DFT results

According to SG4, Cu1 Sb1 Ti1 [No. 139] has an average DOS within approximately ±0.2 eV of the Fermi level of 0.573 states/eV per atom.